DFT results

crystal & system & theory & remark & strain-induced shift in formation energy under -2% in-plane biaxial strain on (001), q = +1, EF = E_VBM [meV] \\
\hline
rhombohedral lanthanum aluminum oxide & fluorine dopant on an oxygen site adjacent to a nitrogen dopant on an oxygen site, in its lowest form at each charge & DFT-HSE06 & rough, as the host's stress is far from linear; the supercell may bias an open shell's anisotropy; it may have changed its form; not checked against measurements & 161 \\